[rev-vdW-DF2] single Ag-for-Si substitution in the top atomic layer of the Si-terminated (112) facet of tetragonal-phase WSi₂: signed vertical distance of Ag above the clean slab's top atoms = 0.42 angstrom, Ag displacement from the ideal lattice site = 0.42 angstrom, Ag–Si nearest-neighbour distance = 2.69 angstrom, Ag–W nearest-neighbour distance = 2.86 angstrom, Bader effective charge of Ag = -0.08 e, largest atomic displacement in the host lattice = 0.09 angstrom
[rev-vdW-DF2] Ag substituting for one Ta atom at a depth of 0.8 Å in Si-terminated TaSi₂(101̄2): signed vertical distance of Ag above the clean slab's top atoms = -0.65 angstrom, Ag displacement from the ideal lattice site = 0.14 angstrom, Ag–Si nearest-neighbour distance = 2.64 angstrom, Ag–Ta nearest-neighbour distance = 3.22 angstrom, Bader effective charge of Ag = -0.18 e, largest atomic displacement in the host lattice = 0.90 angstrom
[rev-vdW-DF2] Ag in place of one Si atom 3.2 Å below the Si-terminated Mo3Si(110) surface: signed vertical distance of Ag above the clean slab's top atoms = -3.21 angstrom, Ag displacement from the ideal lattice site = 0.03 angstrom, Ag–Mo nearest-neighbour distance = 2.70 angstrom, Bader effective charge of Ag = -0.68 e, largest atomic displacement in the host lattice = 0.09 angstrom
[rev-vdW-DF2] Ag_Si in the surface plane of C54-TiSi₂(111) (Si termination), a < b < c setting, Ag relaxes off-site (remark: the clean surface is partly reconstructed): signed vertical distance of Ag above the clean slab's top atoms = 0.55 angstrom, Ag displacement from the ideal lattice site = 1.09 angstrom, Ag–Ti nearest-neighbour distance = 2.78 angstrom, Ag–Si nearest-neighbour distance = 2.93 angstrom, Bader effective charge of Ag = -0.28 e, largest atomic displacement in the host lattice = 0.22 angstrom
[rev-vdW-DF2] Ag substituting for one Co atom at a depth of 0.7 Å in Si-terminated CoSi₂(111), silver relaxes away from the ideal site: signed vertical distance of Ag above the clean slab's top atoms = 1.20 angstrom, Ag displacement from the ideal lattice site = 1.89 angstrom, Ag–Si nearest-neighbour distance = 2.55 angstrom, Bader effective charge of Ag = -0.15 e, largest atomic displacement in the host lattice = 0.10 angstrom
[rev-vdW-DF2] silver incorporated at one Si lattice site 2.7 Å beneath the IrSi(011) surface (Si-terminated), lattice parameters b < a < c: signed vertical distance of Ag above the clean slab's top atoms = -2.44 angstrom, Ag displacement from the ideal lattice site = 0.24 angstrom, Ag–Ir nearest-neighbour distance = 2.64 angstrom, Ag–Si nearest-neighbour distance = 2.88 angstrom, Bader effective charge of Ag = 0.07 e, largest atomic displacement in the host lattice = 0.48 angstrom
[rev-vdW-DF2] Ag in place of one Ir atom in the top plane of the Ir(100) surface (remark: the real surface reconstructs, unlike this one): signed vertical distance of Ag above the clean slab's top atoms = 0.42 angstrom, Ag displacement from the ideal lattice site = 0.42 angstrom, Ag–Ir nearest-neighbour distance = 2.82 angstrom, Bader effective charge of Ag = 0.13 e, largest atomic displacement in the host lattice = 0.06 angstrom
[rev-vdW-DF2] single silver solute atom on a substitutional site 2.2 Å below the (110) surface of niobium: signed vertical distance of Ag above the clean slab's top atoms = -2.29 angstrom, Ag displacement from the ideal lattice site = 0.04 angstrom, Ag–Nb nearest-neighbour distance = 2.87 angstrom, Bader effective charge of Ag = -0.92 e, largest atomic displacement in the host lattice = 0.07 angstrom
[rev-vdW-DF2] δ-Ni₂Si(100) slab in which one Si atom 0.6 Å below the Ni-terminated surface is replaced by Ag, lattice parameters b < a < c: signed vertical distance of Ag above the clean slab's top atoms = -0.03 angstrom, Ag displacement from the ideal lattice site = 0.60 angstrom, Ag–Ni nearest-neighbour distance = 2.48 angstrom, Bader effective charge of Ag = -0.13 e, largest atomic displacement in the host lattice = 0.27 angstrom
[rev-vdW-DF2] silver replacing one host atom in the outermost plane of the rhodium (111) surface: signed vertical distance of Ag above the clean slab's top atoms = 0.36 angstrom, Ag displacement from the ideal lattice site = 0.36 angstrom, Ag–Rh nearest-neighbour distance = 2.76 angstrom, Bader effective charge of Ag = 0.00 e, largest atomic displacement in the host lattice = 0.05 angstrom
[rev-vdW-DF2] one Ag atom filling a single Al vacancy 4.2 Å beneath the Al/Ni-terminated (110) facet of NiAl: signed vertical distance of Ag above the clean slab's top atoms = -4.15 angstrom, Ag displacement from the ideal lattice site = 0.02 angstrom, Ag–Ni nearest-neighbour distance = 2.61 angstrom, Ag–Al nearest-neighbour distance = 2.84 angstrom, Bader effective charge of Ag = -0.46 e, largest atomic displacement in the host lattice = 0.15 angstrom
[rev-vdW-DF2] one Ag atom filling a single Co vacancy 3.0 Å beneath the Co/Si-terminated (100) facet of CoSi: signed vertical distance of Ag above the clean slab's top atoms = -2.93 angstrom, Ag displacement from the ideal lattice site = 0.13 angstrom, Ag–Si nearest-neighbour distance = 2.47 angstrom, Ag–Co nearest-neighbour distance = 2.66 angstrom, Bader effective charge of Ag = -0.42 e, largest atomic displacement in the host lattice = 0.34 angstrom
[rev-vdW-DF2] silver incorporated at one Si lattice site 3.0 Å beneath the NiSi₂(111) surface (Si-terminated): signed vertical distance of Ag above the clean slab's top atoms = -2.95 angstrom, Ag displacement from the ideal lattice site = 0.08 angstrom, Ag–Ni nearest-neighbour distance = 2.53 angstrom, Ag–Si nearest-neighbour distance = 2.67 angstrom, Bader effective charge of Ag = -0.17 e, largest atomic displacement in the host lattice = 0.33 angstrom
[rev-vdW-DF2] single silver solute atom on a substitutional site 4.6 Å below the (101̄0) surface of ruthenium: signed vertical distance of Ag above the clean slab's top atoms = -4.59 angstrom, Ag displacement from the ideal lattice site = 0.00 angstrom, Ag–Ru nearest-neighbour distance = 2.70 angstrom, Bader effective charge of Ag = -0.14 e, largest atomic displacement in the host lattice = 0.06 angstrom
[rev-vdW-DF2] Ag substituting for one Ta atom at a depth of 1.3 Å in Al-terminated Al₃Ta(110), silver relaxes away from the ideal site: signed vertical distance of Ag above the clean slab's top atoms = 0.08 angstrom, Ag displacement from the ideal lattice site = 1.34 angstrom, Ag–Al nearest-neighbour distance = 2.66 angstrom, Bader effective charge of Ag = -1.02 e, largest atomic displacement in the host lattice = 0.22 angstrom
[rev-vdW-DF2] NiSi(111) slab with one Ag atom substituted at the Si site 0.3 Å below its Ni/Si-terminated surface, lattice parameters b < a < c: signed vertical distance of Ag above the clean slab's top atoms = 0.11 angstrom, Ag displacement from the ideal lattice site = 0.54 angstrom, Ag–Ni nearest-neighbour distance = 2.56 angstrom, Ag–Si nearest-neighbour distance = 2.59 angstrom, Bader effective charge of Ag = -0.07 e, largest atomic displacement in the host lattice = 0.20 angstrom